First-principles data

* diplatinum silicide (I4/mmm), in tension along [001], other stresses relaxed: r2SCAN meta-GGA (remark: past the first instability in r2SCAN) Cauchy stress at 17.5% tensile strain 24.1 GPa, Cauchy stress at 20% tensile strain 26.4 GPa, Cauchy stress at 22.5% tensile strain 28.5 GPa, Cauchy stress at 25% tensile strain 30.7 GPa, Cauchy stress at 27.5% tensile strain 32.4 GPa, Cauchy stress at 30% tensile strain 33.6 GPa
* TaCl₅ on clean Ti(0001), coverage 0.84 per nm², intact: r2SCAN+rVV10 (remark: this method missed its lab check; the slab's magnetism is unchecked; the slab's magnetism is probably much exaggerated; at best metastable, as a reacted form is lower in r2SCAN+rVV10) E_slab+ads − E_slab − E_ads,free -5.92 eV
* a-GaZnO (Ga:Zn = 1:2), Zn atom (bonded to 4 O and 1 H; to 4 O without the defect; 1.78 Å from the defect) at an O vacancy holding one H (charge +1; as H on metal; the missing O was bonded to 4 Zn; nearest metals Zn at 1.7 Å, Zn at 2.0 Å, Zn at 2.2 Å, Zn at 2.7 Å and Zn at 3.2 Å): r2SCAN meta-GGA (remark: such values missed their lab check; a learned potential made the glass) C_Q(⁶⁷Zn) 18.4 MHz, η (EFG) 0.50
* titanium disilicide (Cmcm), vanadium diffusing interstitially, axes a < c < b: PBEsol on r2SCAN geometries (remark: not checked against measurements) diffusion barrier along [100] 2.23 eV, migration barrier within the (010) plane 2.36 eV, upper bound on the barrier to 3D long-range migration, E_m 3.24 eV, dissolution energy of V at the rate-limiting saddle point (reference: bulk vanadium) 5.09 eV
* pristine cobalt (0001) substrate, Cl atom (in Cl3OW; bonded to W, and to 2 Co of the surface) of reacted WOCl4 (split into Cl3OW (on Co) and Cl (on Co)), coverage 1.19 per nm²: r2SCAN+rVV10 (remark: other products may be lower) Cl-W bond distance 2.56 Å, shortest adsorbate–surface Cl–Co distance 2.38 Å, longest adsorbate–surface Cl–Co bond 2.48 Å, height h above the top non-H atom of the adsorbate-free slab 2.2 Å
* ordered PbZr₀.₅Ti₀.₅O₃ (R3m), Nb incorporated on the Pb sublattice, on the 3a site with 9 O neighbours at a mean 2.77 Å, with the pure elements as reservoirs: rev-vdW-DF2 with HSE06 band edges (remark: a lower state may be missing; not checked against measurements) midgap formation energy -2.01 eV, most stable charge state with the Fermi level at midgap 3 e
* BaF2(111), ligand transfer F* + BCl3 → Cl* + BFCl2, which hands Cl to a top Ba atom (originally bonded to 7 F), 1.48 nm² cell: HSE06-D3(BJ)//r2SCAN+rVV10 (remark: r2SCAN+rVV10 missed its lab check on barriers; a lower path may exist; the saddle may be that of another motion) ΔE‡ relative to the adsorbed state 0.44 eV, transition state energy with respect to the separated reactants -1.34 eV, energy barrier of the back reaction from an intermediate 0.09 eV
* ordered Mg₀.₅Zn₀.₅Se (P4̄m2), Bi incorporated on the Mg sublattice, an ordered alloy: HSE06 hybrid DFT (remark: spin-orbit coupling matters here, and is left out; a lower state may be missing; a charge may not be stable; the host's gap may be too narrow) (0/−1) defect level above the top of the valence band 2.83 eV, (0/−1) defect level below the bottom of the conduction band 0.11 eV
* amorphous phase of SnO₂, one Ar atom: PBE0-D3(BJ) on r2SCAN+rVV10 geometries (remark: not checked against measurements; a learned potential made the glass; in some cells a lower path may be missing, or what the saddle joins is unconfirmed, or the top is approximate, as no saddle converged) median E_a for permeation (highest transition state on the easiest route through the glass vs. the free gas, n = 5 cells) 5.11 eV, median diffusion barrier over 5 cells (highest point on the lowest-barrier path through the glass, relative to the lowest-energy site) 3.33 eV
* 4H-silicon carbide (P6₃mc), Be-Mg pair (Be_Si–Mg_Si), 4H polytype, charge -1, spin 1/2, on the hexagonal site of Si and the hexagonal site of Si, about C1 symmetry, nucleus: Be with 3 C at 1.78 to 1.82 Å, part of the defect, 3.61 Å from the atom with the most spin: PBEsol on HSE06 geometries (remark: may be spin-contaminated) isotropic hyperfine coupling constant for ⁹Be 0.19 MHz, ⁹Be dipolar HFC constant A_dip (A∥ = A_iso + 2A_dip) 0.11 MHz, beryllium-9 nuclear quadrupole coupling constant (NQCC) 1.31 MHz, net unpaired spin inside the atomic Voronoi polyhedron 0.002 electrons
* MoP (P-6m2), O trapped at a vacancy of Mo, O next to 2 Mo and 4 P, including the vacancy's formation, O taken from O2 gas, removed Mo referred to the pure element: r2SCAN+rVV10 on rescaled r2SCAN geometries (remark: not checked against measurements) solution energy without ZPE correction 1.62 eV, energy of dissolution (r2SCAN ZPVE included) 1.64 eV
* the aqueous oxidation of the Ge-Si bond of GeH(SiH3)(OH)-SiH3 (a cluster model of SiGe) by H2O2 with F⁻, 3 further explicit waters, etchant at 1 mol/L, its parts already together, multistep oxidation: PBE0-D3(BJ)/SMD//B3LYP-D4 (remark: this method missed its lab check) G_rel of the reactant complex (RC) at 25 °C, with the infinitely separated reactants set to zero 8.0 kJ mol⁻¹, ΔG_TS1 referenced to the separate reactants (Si–O bond making and H transfer, T = 25 °C) 67.5 kJ mol⁻¹, G_rel of the first intermediate (uncleaved bond) at 25 °C, referenced to the free reactants 57.7 kJ mol⁻¹, ΔG‡ of TS2 (2 H transfers) measured from the separated reactants at 25 °C 69.4 kJ mol⁻¹, ΔG_rel of the 2nd intermediate vs. free reactants (uncleaved bond), 25 °C 55.3 kJ mol⁻¹, Gibbs energy of the third transition state relative to the separated reactants (Ge-O forms, Ge-Si breaks, O-O breaks and 2 H transfers, 25 °C) 82.9 kJ/mol
* Al-substituted 4H-SiC (P63mc, dopant concentration 3.8×10²⁰ cm⁻³, 0.781% of C positions), periodic array of neutral dopants, site beside 4 Si (quasi-cubic), at the undoped r2SCAN lattice, site symmetry 3m, no spin-orbit coupling: TASK on r2SCAN geometries (remark: not checked against measurements; another form is close in energy, and other methods may prefer it) Al contribution to the conduction band minimum 0.7 %, CBM exchange splitting ΔE_ex (minority − majority) 0.009 eV
* supported Zn5 cluster on low-cristobalite SiO₂(101) covered with OSiMe3 at 2.4 groups/nm² and OH at 2.4 groups/nm², lowest form found, unreacted with the surface: r2SCAN+rVV10 (remark: this method missed its lab check; an atom lies within the surface; includes the cost of raising sunken adatoms to the surface) per-atom dissociation energy of the supported cluster into isolated adatoms 0.25 eV, E_(N−1) + E_1 − E_N (adsorbed clusters and isolated adatom) 0.36 eV
* a-InZnO (In:Zn = 2:1), O atom (bonded to 1 In and 3 Zn; to 2 In and 2 Zn without the defect; 3.47 Å from the defect) at an O vacancy (charge 0; the missing O was bonded to 3 In; nearest metals In at 1.7 Å, In at 2.3 Å, In at 2.5 Å, In at 3.0 Å and In at 3.2 Å): r2SCAN meta-GGA (remark: such values missed their lab check; a learned potential made the glass; the structure isn't a minimum in HSE06) C_Q(¹⁷O) 4.33 MHz, η (EFG) 0.57
* HfO2 (Pca21), cleavage on the (010) plane, polar orthorhombic structure, axes b < c < a, with a stepped cut in a cell of 5.24 × 10.10 Å: PBEsol on rescaled r2SCAN geometries (remark: not checked against measurements) ideal work of separation to form two relaxed surfaces in the most favorable configuration found with r2SCAN 3.55 J/m2